At the MACE-MPA-0 (machine-learned potential) level, Co3NbNi2 [P4/mmm, tetragonal] shows a single-crystal elastic constant C44 of 131.9 GPa, a Poisson's ratio (Hill) of 0.324, a longitudinal sound speed in the polycrystalline material of 5.938 km s⁻¹, a S-wave velocity of the polycrystalline material of 3.032 km s⁻¹ and a Debye temperature from elastic wave velocities of 439.3 K.
According to MACE-MPA-0 (machine-learned potential), USb2 [P4/nmm] has a single-crystal elastic constant C44 of 18.95 GPa and a Poisson's ratio (Hill) of 0.321.